DFT (r2SCAN) predicts that F on O's site next to interstitial H in monoclinic HfO2 in P21/c (charge 0, on the O site with 3 Hf at 2.04 to 2.14 Å, atom: Hf with 1 H at 2.00 Å, 6 O at 2.08 to 2.24 Å and 1 F at 2.19 Å, 2.0 Å from the defect) has a ground-state q_Bader(Hf) of 2.60 e and a defect-induced change in the Bader charge on hafnium of -0.05 e.